Simulation summary

Task: estimate the r²SCAN+rVV10 result for the reaction H* + H* → H2(g) (recombinative desorption) at two bonded surface atoms (Ga-H and As-H) on otherwise bare GaAs(110) surface under −1.5% biaxial strain (1.31 nm² simulation cell).
Answer: transition-state interatomic distance of the H–H bond made in the reaction 1.18 angstrom, TS bond length of the Ga–H bond that is cleaved 1.67 angstrom, TS bond length of the As–H bond that is cleaved 1.81 angstrom and lower bound on the TS imaginary frequency 1096 cm-1

Q: What does r²SCAN+rVV10 give for the reaction H2 → H* + H* (dissociative adsorption) on bare Ni(111) surface (0.83 nm² simulation cell)?
A: The d(H–H) at the TS (bond cleaved) is 1.10 angstrom and the lower bound on the TS imaginary frequency is 737 cm-1.

Q: What does r²SCAN+rVV10 give for the reaction CH3* + H* → CH2* + H2(g) (elimination from an adsorbed fragment; the group's H leaves with the other site's H) at two neighbouring top atoms (In-CH3 and In-H) on otherwise H-covered InN(0001) (H on three top atoms in four, 1.30 nm² cell)?
A: The transition-state interatomic distance of the H–H bond made in the reaction is 0.92 angstrom, the TS bond length of the C–H bond that is cleaved is 1.57 angstrom, the TS bond length of the In–H bond that is cleaved is 1.94 angstrom and the lower bound on the TS imaginary frequency is 842 cm-1.